Computed values

We ran HSE06 (relaxed in HSE06) on N on O's site in amorphous In-Ga-Zn oxide (In:Ga:Zn = 1:4:1) (at an O site originally bonded to Ga at 1.87 Å, Ga at 2.10 Å, In at 2.18 Å, Fermi level at the conduction band minimum, against ½N2 and ½O2) (remark: a learned potential made the glass; not checked against measurements, and a related check on crystals missed; one site in one model) and found that its formation energy (charge +1) is 5.85 eV, its formation energy (charge 0) is 4.29 eV and its formation energy (charge -1) is 3.90 eV.
We ran HISS on O vacancy with 2 added F atoms near the amorphous Al2O3/amorphous In3GaZn2O8 interface (0.6 Å into the amorphous In3GaZn2O8 from interface 2) (remark: one site in one model; not checked against measurements) and found that its binding energy (positive if bound) relative to 2 free F atoms (charge 0 before and after) is 10.75 eV.
When 3C-SiC (space group F-43m) doped with 3.0×10²¹ cm⁻³ Sb occupying 6.25% of the Si sites (periodic array of neutral dopants, at the undoped r2SCAN lattice, no spin-orbit coupling) is calculated with HSE06 on r2SCAN geometries (remark: not checked against measurements), the Fermi level above the conduction band edge (undoped host with as many electrons in rigid bands) is 0.983 eV and the density of states at the Fermi level (undoped host with as many electrons in rigid bands) is 5.4e+21 per eV per cm³.
We ran LAK on r2SCAN geometries on an O atom (of a hydroxyl; neighbours In at 2.25 Å (which has 5 O), In at 2.31 Å (5 O), In at 2.50 Å (5 O); H at 0.973 Å; 0.97 Å from the defect) at interstitial H (charge -1; as a hydroxyl; nearest metals In at 2.6 Å, Zn at 2.6 Å, In at 2.6 Å, Zn at 2.7 Å and In at 2.9 Å) in amorphous indium zinc oxide with an atomic In:Zn ratio of 1:1 (remark: such values missed their lab check; a learned potential made the glass; it may ionize in a larger cell; metals trap two of the electrons, and in HSE06 such forms are almost never as stable as charge +1) and found that its quadrupole coupling C_Q of ¹⁷O is -6.68 MHz and its field-gradient asymmetry η is 0.43.
We ran B2GP-PLYP-D3(BJ)//ωB97X-D3(BJ) on the gas-phase dissociative ionization e⁻ + SiH3SiH → SiH + SiH3⁺ + 2 e⁻ (remark: not checked against measurements) and found that its thermochemical threshold energy at 0 K is 10.58 eV.
When the third transition state in the aqueous cleavage of the B-N bond of B(OH)2-NHBH2 (a cluster model of boron nitride) by H3PO4 (3 further explicit waters, etchant at 1 mol/L, associative path; at this point: 4 H transfers) is calculated with B3LYP-D4/C-PCM, the B-N distance (bond to the leaving group) is 1.589 Å and the magnitude of the imaginary frequency is 598 cm-1.
We ran transition-state theory on r2SCAN-D4//ωB97M-V on the gas-phase reaction Mo(NMe2)6 → MoH(NMe2)5 + MeN=CH2 (remark: not checked against measurements) and found that its log10 of the high-pressure rate constant in s⁻¹ (200 °C) is -12.9, its log10 of the high-pressure rate constant in s⁻¹ (300 °C) is -8.3 and its log10 of the high-pressure rate constant in s⁻¹ (400 °C) is -5.1.
When CH3NC(ads) → CH2NC(ads) + H(ads) on the Cu(111) surface is calculated with optB88-vdW//rev-vdW-DF2 (remark: the same calculation in rev-vdW-DF2 missed its lab check), the activation barrier from the adsorbed reactant is 1.50 eV.
When the reaction [C6H6N]* + MoCl5 → Cl* + [C6H6N]MoCl4 at a full inhibitor layer of aniline (bound by aniline + OH* → C6H6N* + H2O; 4.2 per nm²) on OH-terminated amorphous HfO2 (6.7 OH nm⁻²) (1.19 nm² cell, gas at 10 Pa) is calculated with transition-state theory on HSE06-D3(BJ)//r2SCAN+rVV10 (remark: not checked against measurements; from a constrained structure, not a true saddle; one patch of a glass that a learned potential made; the adsorbed precursor is ionized, so this holds only at about one per cell; the separated products may be too high; with estimated vibrations), the log10 of the net rate per site in s⁻¹, ignoring competing reactions (250 °C) is 0.0, the log10 of the net rate per site in s⁻¹, ignoring competing reactions (400 °C) is -0.4 and the log10 of the net rate per site in s⁻¹, ignoring competing reactions (550 °C) is -0.6.
When a C atom (in C4H10N; bonded to 3 H and C; one of 2 alike) of reacted SiH2(NEt2)2 (split into C4H12NSi (on O) and C4H10N (on Si)) on dehydrated amorphous SiO2 with strained, exposed Si sites and 1.4 free OH/nm² (coverage 0.69 per nm²) is calculated with HSE06 ΔSCF on r2SCAN+rVV10 geometries (remark: not checked against measurements; one small patch, and a learned potential made the glass; the surface is metastable, as it has a lower form; other products may be lower), the core-level C 1s binding-energy shift (relative to C bonded to 3 H and C in gaseous SiH2(NEt2)2) is 0.07 eV.
When an ordered monolayer of the thiol C10H5F17S (R-SH → RS* + H*, R = 1H,1H,2H,2H-perfluorodecyl, H* on a surface anion) on alpha-phase Al2O3 with a clean exposed (0001) plane is calculated with BEEF-vdW on rev-vdW-DF2 geometries (remark: this kind of calculation missed its lab check; at one density or more, a surface atom has sunk, which raises the work function, and another form may be as low), the packing density with the lowest energy per molecule (out of 2.04, 2.56 and 3.41) is 2.04 molecules/nm².
When Sc on Ti's site in anatase TiO2 (space group I41/amd) (in its lowest form at each charge) is calculated with HSE06 hybrid DFT (remark: not checked against measurements), the lowest principal value of the elastic dipole (positive if it expands the crystal) (charge -1, Fermi level at the valence band top) is 6.7 eV, the middle principal value of the elastic dipole (positive if it expands the crystal) (charge -1, Fermi level at the valence band top) is 10.5 eV and the highest principal value of the elastic dipole (positive if it expands the crystal) (charge -1, Fermi level at the valence band top) is 10.5 eV.
We ran HSE06 band edges on the r2SCAN+rVV10 line-up on a shorted capacitor of polar (Pca21) Hf0.5Zr0.5O2 (001) between W(110) electrodes (8 cation planes thick, ordered alloy, bcc W strained to fit the film, abrupt single-domain model, polarization counted from cubic fluorite, with Nb in place of all the outermost cations and 1/2 O added for each outermost cation at its top interface, polarized toward the top interface) (remark: this method missed its lab check) and found that its electron barrier (interface that the polarization points away from) is 1.98 eV, its electron barrier (interface that the polarization points toward) is 1.95 eV, its hole barrier (interface that the polarization points away from) is 3.78 eV and its hole barrier (interface that the polarization points toward) is 3.82 eV.
When a free-standing (011) slab of polar orthorhombic (Pca21) ZrO2 with 8 cation layers (polar axis c, with 1 H2O taken up on each face per 38 Å² cell) is calculated with PBEsol on r2SCAN+rVV10 geometries (remark: the same calculation in r2SCAN+rVV10 missed its lab check; includes the effect of the field from its faces' net charge; it may have no barrier to the lower form; rough, as the bare film leaves this phase; only metastable), the energy change from the bare film (per H2O taken up, negative if favorable) is -0.809 eV.
When gaseous RuF2(OH)⁺ (triplet, cation of: difluoro(hydroxo)ruthenium) is calculated with ωB97X-D3(BJ), the Hirshfeld charge on the Ru atom is 1.12 e, the Hirshfeld charge on each F atom is -0.10 e, the Hirshfeld charge on the hydroxo ligand is 0.09 e, the Hirshfeld spin population on the Ru atom is 1.71, the Hirshfeld spin population on each F atom is 0.14 and the Hirshfeld spin population on the hydroxo ligand is 0.00.
We ran RPBE//r2SCAN+rVV10 on the etch step F2(g) → F (on a further Si) + F (on its neighbour Si), with the surface's Si-Si and Ge-Si parted (the first reaction of F2 near the Ge-Si back bond of (*Si)2(*SiH)GeH) on Si0.5Ge0.5(100) 2×1 with a single H bonded to each dimer atom (at a site where one Si atom starts bonded to Si at 2.36, Si at 2.36, Si at 2.39, Ge at 2.41 Å, 1.22 nm² cell) (remark: not checked against measurements; one random arrangement of the alloy) and found that its reaction energy (from the separated reactants to the product) is -4.55 eV.